| formula | space group | case | functional | result |
|---|---|---|---|---|
| Zr5TiZn4(110) surface | P4/mmm, No. 123 | 4.6 Å film | HSE | D(E) averaged from about 0.2 eV below to about 0.2 eV above EF 0.598 states/eV per atom |
| Pt3Pd2Zn4(11-20) surface | P-3m1, No. 164 | 6.4 Å film | r²SCAN | D(E) averaged from about 0.2 eV below to about 0.2 eV above EF 0.340 states/eV per atom |
| Sc4AgZn | P4/mmm | - | WC | D(E) averaged from about 0.2 eV below to about 0.2 eV above EF 1.651 states/eV per atom |
| Ca2In3(100) surface | Fdd2, No. 43 | 5.4 Å film | MS-PBEl | D(E) averaged from about 0.2 eV below to about 0.2 eV above EF 0.594 states/eV per atom |
| SrMg2Cu2Sn2 | R-3m, No. 166 | - | HSE | D(E) averaged from about 0.2 eV below to about 0.2 eV above EF 0.198 states/eV per atom |
| Zr3ZnO(110) surface | Cmcm, No. 63 | 9.7 Å film | HSE03 | D(E) averaged from about 0.2 eV below to about 0.2 eV above EF 0.723 states/eV per atom |
| Ti2Ag3(110) surface | P4/nmm, No. 129 | 4.7 Å film | PBEsol+SOC | D(E) averaged from about 0.2 eV below to about 0.2 eV above EF 1.097 states/eV per atom; largest on-site spin moment 0.838 Bohr magnetons; largest orbital moment magnitude on any atom 0.013 Bohr magnetons |
| Zr3VTe8 | R-3m, No. 166 | freestanding sheet, 1 layer | r²SCAN | D(E) averaged from about 0.2 eV below to about 0.2 eV above EF 0.396 states/eV per atom |
| Sc2Ni2Zn | Immm, No. 71 | - | mBEEF | D(E) averaged from about 0.2 eV below to about 0.2 eV above EF 0.602 states/eV per atom |
| RhCu5 | R32, No. 155 | - | HSE12 | D(E) averaged from about 0.2 eV below to about 0.2 eV above EF 0.268 states/eV per atom |
| Hf4Se | - | (100)-oriented film, about 8 Å thick, with Sn for the outermost Hf | N12 | D(E) averaged from about 0.2 eV below to about 0.2 eV above EF 1.023 states/eV per atom |
| BaCu4P2 | C2/m, No. 12 | - | r2SCAN+SOC | D(E) averaged from about 0.2 eV below to about 0.2 eV above EF 0.356 states/eV per atom |
| SrAuP | - | (100)-oriented film, about 8 Å thick (on the ordered crystal's own axes), with Hg for the outermost Au | MS1 | D(E) averaged from about 0.2 eV below to about 0.2 eV above EF 0.449 states/eV per atom |
| Mg2Pd4AuBi(11-20) surface | R-3m, No. 166 | 9.1 Å film | r²SCAN | D(E) averaged from about 0.2 eV below to about 0.2 eV above EF 0.381 states/eV per atom |
| SrCa2Mg2Ga2(11-20) surface | R-3m, No. 166 | 7.3 Å film | HSE | D(E) averaged from about 0.2 eV below to about 0.2 eV above EF 0.715 states/eV per atom |
| MgRh2Si(001) surface | Cmcm, No. 63 | 7.0 Å film | r2SCAN+rVV10 | D(E) averaged from about 0.2 eV below to about 0.2 eV above EF 0.418 states/eV per atom |